DFT results

formula  space group  case  method  remark  specific surface energy [J m-2]  measured
La5Sm3O12  P3m1  (11-20) surface  DFT (r2SCAN)  -  1.34  -
ZrBr₂(001)  #2  -  r2SCAN+rVV10  -  0.21  -
LiThCu4  Cmmm  (021) surface  DFT (r2SCAN)  -  1.26  -
Ca₂TeSe(102)  #59  -  r2SCAN+rVV10  -  0.49  -
Y₅TaWO₁₂(001)  #2  -  DFT (r2SCAN)  may be polar  1.42  -
MgAl2O4  P4122  (110) surface  DFT (r2SCAN)  may be polar  2.79  MgAl2O4 (spinel, Fd-3m): mean surface energy 1.8 J/m² (surface enthalpy, derived indirectly, oxide melt solution calorimetry)
Ca5CuO6  C2/m  (131) surface  r2SCAN+U+rVV10  -  0.85  -
TiTaAl₂(001)  #59  -  DFT (r2SCAN)  -  1.72  -
KSiF₅(0001)  #160  -  DFT (r2SCAN)  -  0.03  -
Ni₆CuGe(100)  #225  -  DFT (r2SCAN)  -  2.19  -
TaCu₃Po₃Se(101̄1)  #160  -  DFT (r2SCAN)  -  0.37  -
LaWB4  Pbam  (100) surface  DFT (r2SCAN)  -  2.18  -
Sr₃Nb₂O₇(103)  #139  -  r2SCAN+rVV10  -  1.31  -
MgTi₃Fe₂Zn(010)  #65  -  DFT (r2SCAN)  -  0.78  -
Nb₂AuN(001)  #63  -  DFT (r2SCAN)  -  1.85  -
W₂Be₃Si(130)  #63  -  DFT (r2SCAN)  -  2.52  -